First-principles data

compound & system & functional & remark & breaking C-H bond distance at the TS [Å] & absolute value of the transition-state imaginary frequency, frozen slab [1/cm] & net Bader charge on the adsorbate in the activated complex [e] & zero-point vibrational energy correction to the forward reaction barrier [eV] \\
\hline
CH$_3$CH$_2$OH(ad) → CH$_3$CHOH(ad) + H(ad) on Cp/Mo(110) (Cp precoverage 2.3 × 10¹⁴ cm⁻²) & periodic surface cell of 1.75 square nanometres & rev-vdW-DF2 & - & 1.54 & 967 & -0.43 & -0.15 \\
CHCHCCHCHCHO* dissociation to CHCHCCHCHCO* + H* at the (100) surface of rhodium & - & rev-vdW-DF2 & - & 1.49 & 679 & -0.88 & -0.11 \\
reaction CoCp2* → Co(cyclo[CCHCHCHCH])(Cp)* + H* on Co/Si-terminated CoSi(100) precovered with 3.8 I per nm² & periodic surface cell of 1.56 square nanometres & rev-vdW-DF2 & the search may have missed a lower arrangement of the layer & 1.57 & 724 & 0.31 & -0.13 \\
splitting of chemisorbed CH$_3$CH(CH$_3$)NCCH$_3$ into adsorbed CH$_3$C(CH$_3$)NCCH$_3$ and a hydrogen adatom on Al-terminated Ni$_2$Al$_3$(10$\bar{1}$1) & - & rev-vdW-DF2 & - & 1.62 & 577 & -2.26 & -0.16 \\